{"formula": "In₂PAs(010)", "sg": "Cm", "case": "film 6.3 angstroms in thickness", "xc": "HSE12", "computed band gap [eV]": 1.32}
{"formula": "Ir₆Ti₂B", "sg": "Fm3̄m", "case": "neutral point defect V_B, cell size N_atoms = 36", "xc": "DFT (LDA)", "density of states within about 0.4 eV of the Fermi level [states/eV per atom]": 0.366}
{"formula": "Pd₂Pt₉Ti", "sg": "P4/mmm", "case": "neutral point defect V_Pd, cell size N_atoms = 24", "xc": "DFT-PBEsol", "density of states within about 0.4 eV of the Fermi level [states/eV per atom]": 1.044}
{"formula": "MgLa2VO6", "sg": "R-3", "case": "(11-20) surface, 5.5 Å film", "xc": "PBEsol+DMFT", "computed band gap [eV]": 0.75}
{"formula": "MoTi₄N₄(001)", "sg": "I4/m", "case": "film 8.4 angstroms in thickness", "xc": "DFT-PBEsol", "work function [eV]": 3.20}
{"formula": "HfCrP", "sg": "P-62m", "case": "(10-10) surface, 22.7 Å film", "xc": "DFT-PBEsol", "work function [eV]": 4.02}
{"formula": "L12 FeNi₃", "sg": "Pm3̄m", "case": "point defect Ta_Fe, 1 out of 8", "xc": "DFT-r2SCAN", "density of states within about 0.4 eV of the Fermi level [states/eV per atom]": 0.592, "spin polarisation near the Fermi level [%]": -54.18, "net spin moment of the cell [μB]": 37.76, "largest spin moment on one atom [μB]": 3.309}
{"formula": "AlRh₄(110)", "sg": "I4/m", "case": "film 12.6 angstroms in thickness", "xc": "DFT-HSE06", "computed band gap [eV]": 0.00}
{"formula": "In₃Rh₂", "sg": "P3̄m1", "xc": "DFT-r2SCAN", "volume [Å³ per atom]": 19.2}
{"formula": "RbLi2BiCl6", "sg": "R-3", "case": "(11-20) surface, 9.9 Å film", "xc": "DFT-PBEsol", "remark": "doubtful: the cell's symmetry or starting geometry may have kept it from a lower structure", "electron affinity [eV]": 3.71}
{"formula": "Al₂ZnPdAg₈", "sg": "I4mm", "case": "pair in the far arrangement", "xc": "DFT-HSE06", "density of states within about 0.4 eV of the Fermi level [states/eV per atom]": 0.256}
{"formula": "BiTl₅Te₄(100)", "sg": "C2/m", "case": "film 9.6 angstroms in thickness", "xc": "DFT-PBEsol", "electron affinity [eV]": 3.40}